At the r2SCAN level, In4Ga2P3SbAs2 (Cm) (remark: doubtful: it includes the strain energy of another functional's geometry) shows a mixing enthalpy with respect to Cm In₄Ga₂P₃Sb₃ and Cm In₄Ga₂P₃As₃ of 12.71 meV per atom.